Calculated properties

| Formula | Symmetry | System | Theory | Remark | Specific surface energy [J/m²] | measured |
|---|---|---|---|---|---|---|
| rhombohedral KYF$_{4}$ | R$\bar{3}$m, no. 166 | (11$\bar{2}$0) surface, d$_{slab}$ = 10.1 Å | PBE | - | 0.38 | - |
| Pt | - | (0 0 1) surface, d$_{slab}$ = 11.8 Å | PBEsol | - | 2.20 | Pt (Fm-3m): mean surface energy 2.28 J/m² (at the melting point) |
| purple plague (Al$_{2}$Au) | - | (1 1 1) surface, d$_{slab}$ = 17.3 Å | PBEsol | - | 1.21 | - |
| rhombohedral BiSb | R3m, no. 160 | (11$\bar{2}$0) surface, d$_{slab}$ = 6.6 Å | PBE+D3(BJ) | doubtful: it includes the strain energy of another functional's geometry | 0.68 | - |
| C40 VSi$_{2}$ | - | (0001) surface, d$_{slab}$ = 12.6 Å | LDA | doubtful: it includes the strain energy of another functional's geometry | 2.50 | - |
| rhombohedral Ge$_{2}$SiC | R3m, no. 160 | (11$\bar{2}$0) surface, d$_{slab}$ = 7.1 Å | PBEsol | doubtful: it includes the strain energy of another functional's geometry | 0.97 | - |
| tetragonal In$_{4}$GaPAs$_{4}$ | I$\bar{4}$m2, no. 119 | (1 0 0) surface, d$_{slab}$ = 6.3 Å | AM05 | - | 0.59 | - |
| MgO | - | (1 1 0) surface, d$_{slab}$ = 7.4 Å | PET-OMat-S (machine-learned potential) | - | 2.18 | MgO (Fm-3m): surface energy 1.2 J/m² (single crystal, solid-vapour) |
| orthorhombic PdSeS | Pca2$_{1}$, no. 29 | (1 0 0) surface, d$_{slab}$ = 8.5 Å | PBE | doubtful: it includes the strain energy of another functional's geometry | 0.58 | - |
| In2GaAlP4 | Cm | (010) surface, 8.0 Å film | PBEsol | - | 0.77 | - |
| rhombohedral HfZrC$_{2}$ | R$\bar{3}$m, no. 166 | (10$\bar{1}$0) surface, d$_{slab}$ = 4.7 Å | PBEsol | - | 4.24 | - |
| cubic LiCrRu$_{2}$ | Fm$\bar{3}$m, no. 225 | (1 1 0) surface, d$_{slab}$ = 10.3 Å | MACE-MPA-0 (machine-learned potential) | - | 1.81 | - |
| hexagonal BaMg$_{2}$ | P6$_{3}$/mmc, no. 194 | (10$\bar{1}$0) surface, d$_{slab}$ = 11.2 Å | AM05 | doubtful: it includes the strain energy of another functional's geometry | 0.68 | - |
| orthorhombic CuSe$_{2}$ | - | (0 1 0) surface, d$_{slab}$ = 6.1 Å | PBE | doubtful: it includes the strain energy of another functional's geometry | 0.15 | - |
| rhombohedral Bi$_{4}$Te$_{2}$Se | R$\bar{3}$m, no. 166 | (11$\bar{2}$0) surface, d$_{slab}$ = 4.4 Å | PBE | doubtful: it includes the strain energy of another functional's geometry | 0.30 | - |
| InTe | I4/mcm | (101) surface, 8.1 Å film | SevenNet-l3i5 (machine-learned potential) | - | 0.27 | - |